Calculated properties

r²SCAN+rVV10 gives BeSc₆Br₁₀ (No. 2) an electrons per atom (filled shells, Sc 3d) of 1.7, a band centre from the valence band top (filled shells, Sc 3d) of -2.68 eV, an electrons per atom (filled shells, Br 4p) of 5.4 and a band centre from the valence band top (filled shells, Br 4p) of -4.92 eV. r²SCAN+rVV10 gives C₁₁H₁₀BrN₃O (No. 2) a gap slope with pressure of -144 meV/GPa, a computed gap slope with log volume of 1.78 eV, a computed least direct gap slope with log volume of 1.82 eV and a hydrostatic bulk modulus of 12.4 GPa. r2SCAN meta-GGA gives Mg2AgGa (P4/mmm) a width of hyperbolic range of 0.00 eV and a mean interband ε2 from 800 to 2500 nm of 39. r2SCAN meta-GGA predicts that Ba₂Sr₆PtIn (No. 225) has a computed band gap of 0.00 eV. r2SCAN meta-GGA predicts that HgPtO2 (R-3m) has a resistivity times mean free path along worst axis of 59.8 ×10⁻¹⁶ Ω m². r²SCAN+rVV10 gives C14H14IN3 (P-1) a mean Bader basin volume (C) of 9.9 Å³, a mean Bader basin volume (H) of 6.1 Å³, a mean Bader basin volume (N) of 12.7 Å³ and a mean Bader basin volume (I) of 55.6 Å³. r²SCAN+rVV10 predicts that Cu₃I₂Cl (No. 44) has a nearest neighbours (Cu–Cl) of 2.32 Å and a nearest neighbours (Cu–I) of 2.58 Å. r²SCAN+rVV10 gives Ca₂BiAs₂ (No. 127) a field gradient Vzz (Ca) of 2.32 ×10²¹ V/m², a field gradient's asymmetry (Ca) of 0.53, a quadrupole coupling size (Ca) of 2.29 MHz, a highest NQR line (Ca) of 0.476 MHz, a field gradient Vzz (Bi) of -59.3 ×10²¹ V/m² and a field gradient's asymmetry (Bi) of 0.00. r2SCAN meta-GGA predicts that Ca₄PtAu₂ (No. 166) has a colour CIELAB (L*) of 79, a colour CIELAB (a*) of 14, a colour CIELAB (b*) of 18 and a colour CIELAB (C*) of 23. r2SCAN meta-GGA gives SrCa₄S₅ (No. 12) an electron effective mass of 0.43 electron masses. r²SCAN+U gives PbFeO4 (P2/c) a nearest neighbours (Fe–O) of 1.85 Å and a nearest neighbours (Pb–O) of 2.14 Å. r2SCAN meta-GGA predicts that Sr₂Ir₄Sn₃Bi (No. 115) has a unscreened plasma energy of free electrons of 3.30 eV, a least unscreened plasma energy over polarisations of 1.90 eV, a lowest plasmon of 12.40 eV, a plasmonic quality −ε1/ε2 at 633 nm of 0.46, a sunlight absorbed by an opaque piece of 41 % and a daylight through a 10 nm film of 35 %.